First-principles data

SiH3SiH2 adsorbed on Mo(110) already carrying 10.7 F adatoms per square nanometre, 1.12 nm² cell
functional: rev-vdW-DF2
remark: the layer rearranges into a higher form than its reference, and a lower one may exist; the layer has a lower arrangement that the search missed
minimum adsorbate–surface Si–Mo distance: 2.50 Å
minimum adsorbate–surface H–Mo distance: 1.84 Å
longest Si-H bond length in the adsorbate: 1.74 Å
Si–Si bond length in the adsorbate: 2.35 Å

SiH3F adsorbed on Si-terminated Mo3Si(110)
functional: rev-vdW-DF2
minimum adsorbate–surface Si–Mo distance: 2.62 Å
d_min(Si_ads-Si_surf): 2.70 Å
minimum adsorbate–surface H–Mo distance: 1.81 Å
F–Si bond length in the adsorbate: 1.63 Å
longest Si-H bond length in the adsorbate: 1.70 Å

SiCl2SiCl3 on (110)-oriented tetragonal MoSi2 with a mixed Mo/Si terminating layer
functional: rev-vdW-DF2
minimum adsorbate–surface Si–Mo distance: 2.48 Å
minimum adsorbate–surface Cl–Mo distance: 2.67 Å
longest Cl-Si bond length in the adsorbate: 2.18 Å
Si–Si bond length in the adsorbate: 2.43 Å